Computed values

HSE06 hybrid DFT gives Mn2SrP2 [Fmmm] a net magnetic moment μ of 2.0 μ_B/atom.
SevenNet-0 (machine-learned potential) predicts that NiAu2In4 [R-3m] (remark: without LO-TO splitting) has a top zone-centre optical mode of 189 cm^-1.